Task: estimate the vdW-DF-C09 result for the (11-20) surface plane of Al5CuCo (R3m) (7.0 Å thick film).
Answer: density of states within about 0.2 eV of the Fermi energy 0.566 states/eV per atom, spin polarization near EF -18.57 % and maximum local spin moment 1.219 Bohr magnetons